Formula, Space group, Case, Functional, Remark, Result
interstitial F in amorphous In-Zn oxide (In:Zn = 1:3), -, "charge -1, as a fluoride ion, with F bonded to Zn at 2.04 Å, In at 2.31 Å, Zn at 2.36 Å", DFT-r2SCAN, a learned potential made the glass, "highest harmonic wavenumber of the defect's atoms, with the host held 335 cm-1; Bader charge of that F -0.81 e"
Al2SiO5 on (0001) GaN, -, O atom (bonded to 2 Al at 1.67 to 1.68 Å with an angle of 150°; 3.3 Å into the amorphous Al2SiO5 from the interface at the Ga face (0001) of GaN) in a stack, DFT-HSE06, one small model of the interface, intrinsic-atomic-orbital (IAO) charge of O (ground state) -0.93 e
am-InGaZnO4, -, "O atom (bonded to 2 In, 1 Ga and 1 Zn; 3.87 Å from the defect) at an O vacancy holding one H (charge -1; as H on metal; the missing O was bonded to 2 Ga and 2 Zn; nearest metals Zn at 2.0 Å, Ga at 2.0 Å, Zn at 2.0 Å, Ga at 2.4 Å and Zn at 3.3 Å)", HSE06 on r2SCAN geometries, "such values missed their lab check; a learned potential made the glass; metals trap two of the electrons, and in HSE06 such forms are almost never as stable as charge +1", quadrupole coupling C_Q of ¹⁷O -3.16 MHz
S at the Σ3 (111)[1-10] symmetric tilt grain boundary in fcc Cu, -, one solute atom per 0.66 nm², RPBE, the same calculation in r2SCAN missed its lab check, segregation energy from a substitutional site in bulk Cu (negative if bound) (most stable site) -0.01 eV
gas-phase reaction Y(OH)3 → Y(OH)2 + OH, -, -, a collision-limit estimate on CCSD(T)//PBE0-D3(BJ), not checked against measurements, log10 of an upper bound on the high-pressure rate constant in s⁻¹ (200 °C) -39.3; log10 of an upper bound on the high-pressure rate constant in s⁻¹ (300 °C) -29.4; log10 of an upper bound on the high-pressure rate constant in s⁻¹ (400 °C) -22.4
α-As2Te3, C2/m, "ruthenium incorporated on the arsenic sublattice, Wyckoff letter i, multiplicity 4, bonded to 6 Te, mean bond length 2.87 Å", r2SCAN+rVV10, -, Bader charge of the Ru atom (defect charge 0) 0.08 e; Bader charge of the Ru atom (defect charge -1) 0.00 e
amorphous oxide with a metal composition of In:Ga:Zn = 1:1:4, -, "O atom (bonded to 4 Zn at 1.92 to 2.03 Å), no defects, quench #4", DFT-r2SCAN, such values missed their lab check; a learned potential made the glass, quadrupole coupling C_Q of ¹⁷O 1.59 MHz; field-gradient asymmetry η 0.41
L10 NiZn, -, "J ⟂ [001] within the (110) surface plane, single crystal, Fuchs-Sondheimer-type diffuse surfaces with p = 0", r2SCAN + a Boltzmann size-effect model, not checked against measurements; its bulk resistivity comes from a calculation that missed its lab check, thin-film resistivity at 295 K (5 nm thick) 9.59 μΩ cm; thin-film resistivity at 295 K (10 nm thick) 7.44 μΩ cm; thin-film resistivity at 295 K (20 nm thick) 6.20 μΩ cm